Simulation summary

MnFeAl (P4/nmm)
functional: GGA-PBEsol
V/N: 11 A^3/atom

cubic ordered Ba0.75Ca0.25O (Pm-3m, no. 221)
functional: LDA
V/N: 19 A^3/atom

orthorhombic ordered SrBa0.5Ca1.5NSb (Fmmm, no. 69)
functional: GGA-PBEsol
V/N: 25 A^3/atom

monoclinic La4PtAu2Pb (Cm, no. 8)
functional: r²SCAN
V/N: 29 A^3/atom